Zr2CrMn2Fe (C2/m); LDA (remark: doubtful: it includes the strain energy of another functional's geometry); ΔE$_{mix}$ vs. R$\bar{3}$m Zr$_{2}$CrMn$_{3}$ and R$\bar{3}$m Zr$_{2}$CrFe$_{3}$: -36.91 meV per atom
Sn2Ge7Si (P1); PBEsol; E$_{f}$: 0.03 eV per atom
tetragonal MgY$_{2}$Li (P4mm, No. 99); vdW-DF; average DOS within approximately ±0.2 eV of the Fermi level: 1.214 states/eV per atom; average v$_{F}$: 2.143 10⁵ m/s
rhombohedral Cu$_{2}$SnSb (R$\bar{3}$m, No. 166); r2SCAN (remark: doubtful: it relaxed to a cell whose proportions differ from the given one's by over 8%); E$_{f}$: 0.22 eV per atom
Cs2Sb2OTe3 (P1); HSE06 (remark: doubtful: it includes the strain energy of another functional's geometry); E$_{f}$: -0.78 eV per atom
monoclinic ordered Hf$_{2}$In$_{0.5}$Ga$_{0.5}$ (C2/m, No. 12); r2SCAN+SOC; E$_{f}$: -0.28 eV per atom
sodium gold telluride Na₃AuTe₂ (R3̄c, #167); DD-r2SCANH; theoretical bandgap energy: 3.38 eV
cubic Zr$_{3}$MnO (Pm$\bar{3}$m, No. 221); HSE06; compression modulus: 137 GPa